First-principles data

Calculations on V₁₀Co in C2/m with SevenNet-l3i5 (machine-learned potential) (remark: without LO-TO splitting) yield an ω_max(Γ) of 245 1/cm.
Calculations on BaSbO₂Cl(100) surface in Cmcm (thickness t = 11.6 Å) with LDA yield a calculated minimum direct energy gap of 1.829 eV.
With HISS, we obtain for Ru₂BiPb₃ in C2/m a calculated E_g of 0.0 eV.
Calculations on substitutional chromium (Cr_Sn) in alpha-Sn (1/32 substitution) with LDA (remark: doubtful) yield an electron spin polarization in an energy window around E_F of 21.87 % and a total magnetization of the cell of 2.901 μB.
With MS-B86bl, we obtain for the (11-20) surface of ZrTiAs2 in R3m (3.7 Å film) a calculated E_g of 0.0 eV.
With HSE06, we obtain for a sodium-for-potassium substitution (Na_K) in K₂TaNbO₆ in Imm2 (1/8 substitution) a calculated maximum gap around the Fermi energy of 3.562 eV and a calculated E_gap (HOMO-LUMO) of 3.562 eV. As measured, undoped KTa0.5Nb0.5O3 (alloy) has a band gap of 3.6 eV.
Calculations on a film with its surfaces parallel to the (100) planes of CuAsSe₂ (about 8 Å thick, orientation given in the ordered crystal's axes, with antimony in place of the outermost arsenic) with HISS yield an IP of 5.3 eV.
Calculations on Co substituting for Nb (3-fold site) in Ba5Nb4O15 in P-3m1 (1 in 4) with r²SCAN yield a cell parameter a of 5.770 Å, a c-axis length of 11.73 Å, an average distance from the dopant site to its 3 nearest neighbors of 1.737 Å and a volumetric strain based on volume per atom of -2.103 %.
With r²SCAN, we obtain for rhenium at the tin position in distrontium stannate (Sr2SnO4) in No. 138 (1 in 4) (remark: doubtful: two programs disagree under PBEsol) a highest spin magnetic moment among all atomic sites of 1.678 μB.
Calculations on the neutral sulfur vacancy (V_S) (site 2 of 2) in CuIrS₂ in P2₁/m (pure-element reservoirs, 32-atom supercell) with HSE06 (remark: doubtful: it includes the strain energy of another functional's geometry) yield a defect formation enthalpy ΔH_f of 2.5 eV.
With HSE06, we obtain for CsC₂N₅(001) surface in C2/c (thickness t = 6.0 Å) a calculated E_g of 6.1 eV.
Calculations on a sheet of UO2Br in Cmcm (2 layers) with rVV10 yield a net spin moment of 0.2 μB per atom.
With HSE12, we obtain for an atomically thin sheet of Pt₃TeS₂Se₃ in Cm (3 ML) a calculated minimum direct energy gap of 0.879 eV.
Calculations on Y₅Ag(110) surface in P4/mmm (thickness t = 7.5 Å) with HSEsol yield a density of states N(E) averaged over approximately E_F ± 0.2 eV of 1.351 states/eV per atom.
Calculations on the neutral oxygen vacancy (V_O) (4-fold site) in LaLuO₃ in P6₃/mmc (pure-element reservoirs, 30-atom supercell) with PBEsol yield a defect formation enthalpy ΔH_f of 6.7 eV.
With SevenNet-0 (machine-learned potential), we obtain for Pd₂AuCu₄ in Cmcm (remark: doubtful: it relaxed to a cell whose proportions differ from the given one's by over 8%) a compression modulus of 144 GPa.